Calculated properties

PET-OMat-S (machine-learned potential) predicts that TiSi₂C₃ (P3m1) has a V/N of 11.4 Å³/atom.